Computed values

| Crystal | Case | Theory | Remark | Result |
|---|---|---|---|---|
| clean GaAs(111)A-(2×2) surface | reaction In(CH3)3(g) → In(CH3)2* + CH3* (dissociative adsorption; In(CH3)2 goes to the As atom and CH3 to the Ga atom) at two bonded surface atoms (bare Ga and bare As), surface supercell of 1.66 nm² | r²SCAN+rVV10 | - | ZPE shift of the initial-state adsorption energy (before reaction) 0.02 eV; zero-point correction to ΔE<sub>rxn</sub>, from the separated reactants to the product 0.07 eV |
| amorphous InGaZnO4 of low density (5.53 g/cm³) | O atom (bonded to 1 In and 2 Ga at 1.84 to 2.20 Å), defect-free, quenched sample 8 | HSE06 on r²SCAN geometries | such values missed their lab check; a learned potential made the glass | ¹⁷O quadrupolar coupling constant C_Q 6.09 MHz |
| cluster of 6 Ir atoms on a MoS<sub>2</sub> monolayer | most favorable adsorption geometry found, cluster unreacted with the surface | rev-vdW-DF2 | the same calculation in r2SCAN+rVV10 missed its lab check; the program warned about an electronic state | E<sub>detach</sub> (one atom to an isolated adatom) 2.24 eV |
| a-In–Ga–Zn–O with cation ratio In:Ga:Zn = 3:1:2 | O atom (bonded to 1 In and 2 Ga at 1.82 to 2.20 Å), pristine, quenched model 7 | LAK on r²SCAN geometries | such values missed their lab check; a learned potential made the glass | ¹⁷O quadrupolar coupling constant C_Q 4.52 MHz |
| gas-phase reaction [WO2Cl2]2 → 2 WO2Cl2 | - | ωB97M(2)//PBE0-D3(BJ) | not checked against measurements | enthalpy of dissociation at 298 K 48.8 kJ/mol |
| gas-phase dissociation HfCp2H → HfCp2 + H | - | PBE0-D3(BJ)//ωB97X-D3(BJ) | not checked against measurements; a ground state's spin is unsure | energy required to break the bond at T = 0 K 3.23 eV |
| m-hafnium dioxide | barium-on-hafnium substitution, growth conditions chosen to minimise the dopant's formation energy, chemical potentials of -5.74 eV (Ba) and -9.21 eV (Hf) referenced to the elements | r²SCAN with HSE06 band edges + a polaron self-interaction correction | not converged with the cell's size; not checked against measurements | formation energy (charge -1, Fermi level at VBM) 7.07 eV |
| reaction Ti(CH3CH(CH3)O)3(CH3C(CH3)O)* → Ti(CH3CH(CH3)O)3* + CH3C(CH3)O* on Al-terminated Al3Ti(110) | - | rev-vdW-DF2 | this method puts whole depositions too far uphill | reaction energy for separately adsorbed reactants and products 0.56 eV |